Simulation summary

According to PBEsol on HSE06 geometries, an O vacancy with added 2 H (charge +4; 1.4 Å into the amorphous Al2O3 from the interface; nearest its centre are O at 1.8 Å, H at 2.2 Å and O at 2.2 Å) in a stack of amorphous SiO2 with an amorphous Al2O3 overlayer (remark: atoms' shifts narrowly missed their lab check; one small model of the interface; includes a wider rearrangement of the stack; an unsure alignment; the passivant doesn't stay bonded at the defect) has a defect-induced initial-state Si 2p CLS of a single atom at 3.6 Å from the centre of the defect of 2.61 eV, a defect-induced initial-state Al 2p CLS of a single atom at 3.8 Å from the centre of the defect of 0.71 eV, a defect-induced initial-state O 1s CLS of a single atom at 3.8 Å from the centre of the defect of 2.38 eV, a defect-induced initial-state O 1s CLS of a single atom at 3.9 Å from the centre of the defect of 1.69 eV, a defect-induced initial-state Al 2p CLS of a single atom at 4.0 Å from the centre of the defect of 2.99 eV and a defect-induced initial-state O 1s CLS of a single atom at 4.2 Å from the centre of the defect of 4.27 eV. At the ωB97M-V/SMD//B3LYP-D4 level, the combined attack of H3PO4 and H3O⁺ on SiF3-OH with Si–O bond breaking in aqueous medium (3 extra explicit H2O, [preassociated etchant] = 1 M, associative mechanism) (remark: this method missed its lab check; the change with temperature is unreliable) shows a largest free energy barrier at 80 °C measured from the reactants or any preceding minimum of 70.0 kJ mol⁻¹, a log10 of the pseudo-first-order Eyring rate constant per bond in s⁻¹ at 80 °C and 1 mol/L preassociated etchant of 2.5, a largest free energy barrier at 160 °C measured from the reactants or any preceding minimum of 87.1 kJ mol⁻¹ and a log10 of the pseudo-first-order Eyring rate constant per bond in s⁻¹ at 160 °C and 1 mol/L preassociated etchant of 2.5. At the r2SCAN+rVV10 on rescaled rev-vdW-DF2 geometries level, Zr_Si in ScSi(010) (Sc-terminated, site depth 0.4 Å) (axes labelled so that c < a < b) (remark: the same calculation in rev-vdW-DF2 missed its lab check on pure metals; not fully relaxed) shows a substitution energy of Zr for Si relative to bulk Zr and bulk Si of 3.21 eV. According to r2SCAN ΔSCF on r2SCAN+rVV10 geometries, a surface W atom (bonded to H and 10 W, and to C of the adsorbate; level with the adsorbate-free surface's top heavy atom; one of 2 alike) beside intact adsorbed (2,4-dimethylpentadienyl)(ethylcyclopentadienyl)ruthenium on pristine tungsten (110) substrate (0.88 nm⁻² coverage) (remark: its lab check passed, but had no case like this; partly dissociated, with a bond stretched by over 18%) has a W 4f7/2 binding energy (referenced to the Fermi level, calibrated to one measured line) of 31.27 eV, a W 4f7/2 chemical shift referenced to the substrate's own W 4f7/2 line of -0.12 eV, an initial-state contribution to the W 4f7/2 core-level shift relative to the substrate peak of 0.02 eV and a W 4f7/2 XPS shift due to final-state effects, measured from the substrate's own peak of -0.14 eV. At the RPBE at r2SCAN's lattice level, C on N's site next to O on N's site in BN (space group F-43m) (charge 0, Cs symmetry, atom: the defect's C, with 4 B as neighbours) shows an Einstein frequency along the stiffest axis (all other atoms fixed) of 1041 cm^-1. At the optB88-vdW//rev-vdW-DF2 level, the reaction SiH2Cl2* → SiH2Cl* + Cl* on Si-terminated tetragonal WSi2(112) precovered with 18.5 W per nm² (1.24 nm² cell) (remark: not checked against measurements; the surface itself rearranges; an adsorbed state may be short-lived; it may split as it lands; the layer is metastable) shows a reaction energy E_rxn, non-interacting separate adsorbates of -1.20 eV. At the RPBE on r2SCAN geometries level, Au in solid solution in hexagonal TiB2 (titanium boride) (space group P6/mmm, hexagonal) (chemical potentials bounded by the elemental phases or spontaneous vacancy formation, competing compounds not considered) (remark: not checked against measurements; may not be converged with the cell's size; this route is in doubt) shows an equilibrium Ea for interstitial diffusion from the ground-state site, Ti-rich of 8.64 eV and an equilibrium Ea for interstitial diffusion from the ground-state site, B-rich of 9.62 eV. According to r2SCAN, Al on Ga's site with added H near the interface of amorphous Al2O3 on β-Ga2O3(-201) (at a depth of 2.3 Å inside the β-Ga2O3, measured from interface 1) (remark: one site in one model; its depth differs with its charge; not checked against measurements) has a binding energy (positive if bound) relative to interstitial H 4.3 Å into the β-Ga2O3 (Fermi level at the VBM of β-Ga2O3) of 0.05 eV, a binding energy (positive if bound) relative to interstitial H 4.3 Å into the β-Ga2O3 (Fermi level at mid-gap of β-Ga2O3) of 0.05 eV and a binding energy (positive if bound) relative to interstitial H 4.3 Å into the β-Ga2O3 (Fermi level at the CBM of β-Ga2O3) of 0.05 eV. According to r2SCAN, a Zn atom (bonded to 4 O; 1.92 Å from the defect) at an O vacancy (charge +2; the missing O was bonded to 1 In and 3 Zn; nearest metals Zn at 1.9 Å, Zn at 2.3 Å, In at 2.3 Å, Zn at 2.6 Å and Zn at 2.9 Å) in amorphous ternary oxide containing indium and zinc in a mole ratio of 1 to 2 (remark: such values missed their lab check; a learned potential made the glass) has a C_Q(⁶⁷Zn) of 26.9 MHz and an EFG tensor asymmetry of 0.65. According to HSE06 band edges on the r2SCAN+rVV10 line-up, a shorted MIM capacitor with a wurtzite Al0.67Sc0.33N(0001) dielectric and Mo(110) electrodes (8 cation planes thick, ordered alloy with zigzag chains of the rarer cation, bcc Mo strained to fit the film, single domain, with In in place of all the outermost cations at its top interface, polarized away from the top interface) (remark: this method missed its lab check; an interface reacted) has an n-type Schottky barrier with polarisation pointing away from the interface of 1.82 eV, an electron barrier height for polarization directed toward the interface of 1.70 eV, a hole barrier Φh at the interface with negative bound polarization charge of 2.29 eV and a φBp at the interface where P points from the film into the electrode of 2.41 eV. At the r2SCAN with a full core hole level, the mean spectrum of 64 random O atoms in amorphous Ga2O3 (defect-free, 1 eV broadening, energy scale calibrated to ZnO's measured peak) (remark: such values missed their lab check; a learned potential made the glass) shows an oxygen K-edge photoabsorption onset (defined by σ reaching 0.25 Mb) of 532.76 eV, an intensity-weighted mean energy of the O K-edge absorption (528–548 eV) of 538.94 eV and an O K-edge XAS peak position (only peak) of 534.6 eV. According to PBEsol, (Zn, Si)-codoped w-GaN with Zn on 16.7% and Si on 16.7% of cation sites (0% biaxially strained (0001) film, disorder represented by a single Ga32Zn8Si8N48 SQS, concerted polarization flip through the flat-layered hexagonal structure) (remark: not checked against measurements) has a polarisation switching barrier of 532.8 meV per formula unit, an energy of the polarization-reversed state with respect to the starting state, for a fixed dopant arrangement of 1.6 meV per formula unit and a ½ΔP on switching, c-axis component of 136.9 μC/cm2. At the r2SCAN+rVV10//rev-vdW-DF2 level, the step MoBr4* + Si* → MoBr3* + SiBr* on Mo(110) with a preadsorbed Si coverage of 10.7 nm⁻² (supercell area of 1.12 nm²) (remark: the same calculation in rev-vdW-DF2 missed its lab check on clean surfaces' barriers; an adsorbed state may be short-lived) shows an activation energy Ea (reference: reactants adsorbed separately) of 0.33 eV. According to RPBE ΔSCF on r2SCAN+rVV10 geometries, a surface Ta atom (bonded to H and 10 Ta, and to 2 C of the adsorbate; 0.1 Å above the adsorbate-free surface's top heavy atom; one of 2 alike) beside reacted GaEt3 (split into C2H5Ga (on Ta), C2H5 (on Ta), C2H4 (on Ta) and H (on Ta)) on pristine tantalum (110) substrate (0.81 nm⁻² coverage) (remark: its lab check passed, but had no case like this; other products may be lower) has a Ta 4f7/2 binding energy (referenced to the Fermi level, calibrated to one measured line) of 22.00 eV and a Ta 4f7/2 chemical shift referenced to the substrate's own Ta 4f7/2 line of 0.44 eV. At the PBEsol (partly with r2SCAN force constants) + T-matrix and Boltzmann transport level, Sb replacing Zn in rhombohedral ZnInGaO4 (zinc indium gallium oxide) (space group R3m, rhombohedral) (ordered configuration, +2 charge state, spin moment 1 μB, carrier scattering excluded, defect density 1e20 cm⁻³) (remark: the same calculation in r2SCAN missed its lab check on dopants that give free carriers; the defect's scattering is probably a little low; leaves out scattering by the defect's spin or reorientation; the real, disordered material conducts heat much less well) shows a mean phonon-defect scattering rate τ⁻¹ at 0.5 THz from the force-constant perturbation VK alone of 0.091 ns⁻¹, a mean phonon-defect scattering rate τ⁻¹ at 1 THz from the force-constant perturbation VK alone of 1.8 ns⁻¹, a mean phonon-defect scattering rate τ⁻¹ at 1.5 THz from the force-constant perturbation VK alone of 15 ns⁻¹, a mean phonon-defect scattering rate τ⁻¹ at 2 THz from the force-constant perturbation VK alone of 64 ns⁻¹, a mean phonon-defect scattering rate τ⁻¹ at 3 THz from the force-constant perturbation VK alone of 77 ns⁻¹ and a mean phonon-defect scattering rate τ⁻¹ at 4 THz from the force-constant perturbation VK alone of 57 ns⁻¹. According to PBEsol, the band of the Si-O stretch of OH bonded to Si (mixed with the motion of the slab's own bonds; the highest in wavenumber of 3 such; one mode per cell) at the reacting site after the step O-H* + Si(nPr)(OMe)3 → O-Si(OMe)3* + C3H8 on α-cristobalite SiO2(101) with 4.9 single silanols per nm² (1.6 nm² cell) (remark: the product may have lower forms) has a ⟨d⟩ of the stretching bonds of 1.613 Å.